When the (010) surface of ScBi3O6 (P21/c) (12.3 Å film) is calculated with r2SCAN (remark: doubtful: the cell isn't fully relaxed), the surface formation energy is 0.52 J m-2.
When a neutral vacancy on the K sublattice (V(K)) in RbKAuSb (#40) (32 atoms per supercell) is calculated with r²SCAN+D3(BJ), the net spin magnetisation per cell is 0.998 Bohr magnetons and the max. atomic spin moment m_s is 0.080 Bohr magnetons.
We ran HSE06 on a C dopant on a N site (C(N)) (site 3 of 5) in YSc7N8 (#123) (doped with 12.5% carbon) (remark: doubtful) and found that its net spin magnetisation per cell is 0.249 Bohr magnetons and its max. atomic spin moment m_s is 0.122 Bohr magnetons.
When SrPdAuSn2(100) surface (#129) (4.7 Å thick layer) is calculated with PET-MAD-S 1.6 (machine-learned potential), the surface formation energy is 0.70 J m-2.
We ran HSE06 on NaBaAgSnSe4 (#82) and found that its ΔE_f is -1.07 eV atom⁻¹.
We ran r²SCAN+rVV10 on a Sn dopant on a Sc site (Sn(Sc)) in La2ScTaO7 (#74) (sublattice concentration 1/4) and found that its substitution energy is 6.82 eV.
We ran HSE06 on a film with its surfaces parallel to the (110) planes of Pd2AgSb (around 9 Å in thickness, indices relative to the ordered structure's axes, outermost Ag exchanged for Cu) and found that its workfunction is 4.72 eV.
We ran PBEsol on YbAg2Si2(100) surface (#139) (8.3 Å thick layer) (remark: doubtful) and found that its density of states within about 0.2 eV of the Fermi energy is 1.317 states/eV per atom.
We ran HSE06 on Ba2AuO2Br (#166) and found that its ΔE_f is -2.10 eV atom⁻¹.
When CuBSe2 (#12) is calculated with OFR2, the density of states within about 0.4 eV of the Fermi energy is 0.208 states/eV per atom.
When Zr3CoAl3Sn2 (#189) is calculated with PBEsol, the lowest ω_opt(Γ) (< 0 if imaginary) is 105.7 cm⁻¹.
We ran SevenNet-0 (machine-learned potential) on Zr3Ni4BiAsSb2 (I222) and found that its bulk modulus B_0 is 117 GPa.